{"compound": "NO adsorbed on the clean Rh(111) surface", "system": "coverage 1.01 per nm², intact", "method": "rev-vdW-DF2", "shortest bond from adsorbate N to surface Rh [Å]": 2.02}